[r²SCAN+U] double perovskite Sr2NiTeO6 [C2/m], (0 0 1)-oriented surface, a half-occupied layer of Ni termination above O, from the bulk band edges: electron affinity (EA) = 2.28 eV
[r²SCAN+rVV10] Ba2SiTe2S2 [P2_1/m], (1 0 -1)-oriented surface, Ba termination above Te, from the bulk band edges: electron affinity (EA) = 2.36 eV
[HSE06] lithium rhodanide (LiSCN) [Pnma], (1 1 1)-oriented surface, S termination above Li (out of LiS) and C, from the bulk band edges: electron affinity (EA) = 1.87 eV
[HSE06] Mg3Nb6O11 [P-3m1], (0001) surface, ending in Mg over Mg and 3 O, from the bulk band edges: electron affinity (EA) = 2.72 eV
[r²SCAN+rVV10] C12H6KN4O2S [P2_1/m], (0 0 1)-oriented surface, H termination above H and C, from the bulk band edges: electron affinity (EA) = 3.48 eV
[r²SCAN+rVV10] C6H8Ag2N4O6S [P-1], (1 0 0)-oriented surface, H termination above O (out of HO), H (out of HO) and O, from the bulk band edges: electron affinity (EA) = 4.13 eV
[HSE06] AgBi3O6 [P2/m], (1 0 0)-oriented surface, a half-occupied layer of O termination above Bi, from the bulk band edges: electron affinity (EA) = 4.64 eV
[HSE06] MgPdO3 [R3c], (10-11)-oriented surface, O termination above Mg, O and Pd, from the bulk band edges: electron affinity (EA) = 5.53 eV
[HSE06] ZnAl10O16 [R3m], (11-20)-oriented surface, a half-occupied layer of Al4O8 termination above ZnAl6O8, from the bulk band edges: electron affinity (EA) = 1.78 eV
[r2SCAN] Ga2GeO5 [Pnnm], (011) surface, ending in O over GaO2, from the bulk band edges: electron affinity (EA) = 4.59 eV
[HSE06] Fe(TeO3)F [P21/c], (001) surface, ending in F over FeO, from the bulk band edges: electron affinity (EA) = 5.55 eV
[HSE06] CrGeSbO6 [P4_2nm], (1 1 0)-oriented surface, 3 O termination above Cr2Ge2Sb2O6, from the bulk band edges: electron affinity (EA) = 5.05 eV
[HSE06] BaInAlF6 [P3m1], (11-20)-oriented surface, 2 F termination above BaInAlF2, from the bulk band edges: electron affinity (EA) = 1.08 eV
[r2SCAN] kusachiite (copper bismuthate), (0 0 1)-oriented surface, CuO4 termination above 4 Bi, from the bulk band edges: electron affinity (EA) = 3.54 eV
[HSE06] titanite-type CaGe2O5 [C2/c], (10-1) surface, ending in half a plane of GeO2 over O, from the bulk band edges: electron affinity (EA) = 3.35 eV
[HSE06] rock salt silver(I) chloride, (1 1 0)-oriented surface, AgCl termination above AgCl, from the bulk band edges: electron affinity (EA) = 4.75 eV; vs experimental value: AgCl (Fm-3m): electron affinity 3 eV
[HSE06] distorted perovskite strontium hafnium sulfide, (0 1 0)-oriented surface, SrS termination above S, from the bulk band edges: electron affinity (EA) = 2.47 eV
[r²SCAN+rVV10] Li2SnSe3 [Cc], (1 1 -1)-oriented surface, a half-occupied layer of Se termination above 2 Li, from the bulk band edges: electron affinity (EA) = 4.07 eV
[r²SCAN+U] Rb2Nb6VCl18 [R-3], (10-11) surface, ending in Cl over 2 Cl, from the bulk band edges: electron affinity (EA) = 4.01 eV
[r²SCAN+rVV10] C12H8Br2FeN4 [Pnnm], (0 1 0)-oriented surface, N termination above H, from the bulk band edges: electron affinity (EA) = 4.37 eV
[r2SCAN] ordered Mg0.75Cd0.25S [P-43m], (2 1 0)-oriented surface, a half-occupied layer of Mg termination above 2 S, from the bulk band edges: electron affinity (EA) = 3.30 eV
[r²SCAN+U] mikasaite (ferric sulphate), (0001)-oriented surface, Fe termination above 3 O, from the bulk band edges: electron affinity (EA) = 6.80 eV
[r²SCAN+U] BaMo(BO3)2 [P-1], (1 0 0)-oriented surface, a half-occupied layer of O termination above B, O, a half-occupied layer of O and BaMo, from the bulk band edges: electron affinity (EA) = 4.55 eV
[r2SCAN] sulvanite copper niobium selenide, (1 1 0)-oriented surface, a half-occupied layer of Cu2Se2 termination above CuNbSe2, from the bulk band edges: electron affinity (EA) = 3.32 eV